Simulation summary

LaPPd2Sb(100) [P4/nmm], 8.9 Å film by r²SCAN+SOC → workfunction 4.1 eV
Sc5Si2Te2, (001) film, about 11 Å thick (on the ordered crystal's own axes) by optPBE-vdW → workfunction 3.2 eV